Simulation summary

[vdW-DF3-opt1] Cu3Au-type SnNi3, substitutional vanadium on the Sn site, 1 in 8 (remark: doubtful: it includes the strain energy of another functional's geometry): substitution energy = -0.3 eV
[PET-OMat-S (machine-learned potential)] Nb3Te2 (space group I4/mmm, no. 139), substitutional I on the Te site (I(Te)), 1 in 10 (remark: doubtful: it includes the strain energy of another functional's geometry): substitution energy = 0.8 eV